Simulation summary

methylated a-SiO2 slab modeling SiOCH, bearing 2.8 Si-CH3 groups and 1.4 OH groups per nm², reaction O-H* + Ru(cymene)(chd) → O-Ru(cymene)(chd·H)* (Ru(cymene)(chd) = (1,3-cyclohexadiene)(p-cymene)ruthenium) at a full inhibitor layer of bis(dimethylamino)dimethylsilane (bound by SiMe2(NMe2)2 + H* → SiC4H12N* + C2H7N; 0.7 per nm²), 1.45 nm² surface unit cell, gas-phase pressure of 10 Pa / transition-state theory on HSE06-D3(BJ)//r²SCAN+rVV10 (remark: not checked against measurements; from a constrained structure, not a true saddle; one patch of a glass that a learned potential made; the slab may have a lower form; with estimated vibrations) / Arrhenius activation energy at 250 °C, relative to the adsorbed state: 2.04 eV / log10 of the first-order rate constant for reaction of the adsorbed species, in s⁻¹, at 250 °C: -7.8 / log10 of the back-reaction rate constant in s⁻¹ at 250 °C: -1.0 / log10 of the forward rate per site in s⁻¹ at 250 °C, ignoring the reverse reaction: -14.7
clean ruthenium (0001) surface, reaction Ru(EtCp)(NC4H4) → C11H12NRu* + H* (by C-H scission; Ru(EtCp)(NC4H4) = (ethylcyclopentadienyl)(pyrrolyl)ruthenium) at a full inhibitor layer of butanethiol (bound by BuSH → C4H9S* + ½ H2; 5.7 per nm²), 1.57 nm² surface unit cell, gas-phase pressure of 10 Pa / transition-state theory on r²SCAN+rVV10 (remark: not checked against measurements; from a constrained structure, not a true saddle; the inhibitors move aside, over an unknown barrier; with estimated vibrations) / Arrhenius activation energy at 250 °C, relative to the adsorbed state: 5.10 eV / log₁₀ of the Arrhenius prefactor for the surface reaction starting from the adsorbed state, in s⁻¹, at 250 °C: 12.6 / log10 of the first-order rate constant for reaction of the adsorbed species, in s⁻¹, at 250 °C: -36.5 / log10 of the reaction probability at 250 °C: -50.6
amorphous Si3N4 with surface densities of 4.3 NH2 and 4.3 NH per nm², reaction CHO2* + H2O → HCOOH + OH* at a full inhibitor layer of HCOOH (bound by HCOOH + NH2* → CHO2* + NH3; 4.3 per nm²), 1.16 nm² surface unit cell, gas-phase pressure of 10 Pa / transition-state theory on optB88-vdW//r²SCAN+rVV10 (remark: r2SCAN+rVV10 missed its lab check on layers' densities and losses; its edge-sharing tetrahedra may be unusually reactive; one patch of a glass that a learned potential made; the slab has a lower form) / Arrhenius activation energy at 250 °C, relative to the adsorbed state: 0.71 eV / log10 of the first-order rate constant for reaction of the adsorbed species, in s⁻¹, at 250 °C: 4.2 / log10 of the back-reaction rate constant in s⁻¹ at 250 °C: 8.0 / log10 of the reaction probability at 250 °C: -7.7
clean tungsten (110) surface, reaction [S]* + MoCl5 → Cl* + [S]MoCl4* at a full inhibitor layer of benzenethiol (bound by PhSH → C6H5* + S* + ½ H2; 2.0 per nm²), 1.48 nm² surface unit cell, gas-phase pressure of 10 Pa / transition-state theory on r²SCAN+rVV10 (remark: not checked against measurements; from a constrained structure, not a true saddle; with estimated vibrations) / Arrhenius activation energy at 400 °C, relative to the adsorbed state: 0.74 eV / log₁₀ of the Arrhenius prefactor for the surface reaction starting from the adsorbed state, in s⁻¹, at 400 °C: 13.2 / log10 of the first-order rate constant for reaction of the adsorbed species, in s⁻¹, at 400 °C: 7.6 / log10 of the back-reaction rate constant in s⁻¹ at 400 °C: 6.3 / log10 of the forward rate per site in s⁻¹ at 400 °C, ignoring the reverse reaction: 4.1
clean molybdenum (110) surface, reaction MoCp2H2 → MoH(C5H5)2* + H* (MoCp2H2 = bis(cyclopentadienyl)dihydridomolybdenum) at a full inhibitor layer of butanethiol (bound by BuSH → C4H9S* + ½ H2; 5.9 per nm²), 1.54 nm² surface unit cell, gas-phase pressure of 10 Pa / transition-state theory on optB88-vdW//r²SCAN+rVV10 (remark: not checked against measurements; from a constrained structure, not a true saddle; the inhibitors move aside, over an unknown barrier; the top may be a constrained point on the way into the layer; with estimated vibrations) / Arrhenius activation energy at 250 °C, relative to the adsorbed state: 3.95 eV / log10 of the first-order rate constant for reaction of the adsorbed species, in s⁻¹, at 250 °C: -26.0 / log10 of the reaction probability at 250 °C: -39.0
amorphous Al2O3 with 7.2 OH per 100 Å² of surface, reaction O-H* + Hf(NMe2)4 → O-Hf(NMe2)3* + HNMe2 (Hf(NMe2)4 = tetrakis(dimethylamido)hafnium) at a full inhibitor layer of (dimethylamino)trimethylsilane (bound by SiMe3(NMe2) + H* → SiC3H9* + C2H7N; 2.7 per nm²), 1.11 nm² surface unit cell, gas-phase pressure of 10 Pa / transition-state theory on optB88-vdW//r²SCAN+rVV10 (remark: not checked against measurements; one patch of a glass that a learned potential made; the slab has a lower form; with estimated vibrations) / Arrhenius activation energy at 250 °C, relative to the adsorbed state: 1.90 eV / log10 of the first-order rate constant for reaction of the adsorbed species, in s⁻¹, at 250 °C: -8.4 / log10 of the back-reaction rate constant in s⁻¹ at 250 °C: 8.6 / log10 of the reaction probability at 250 °C: -18.4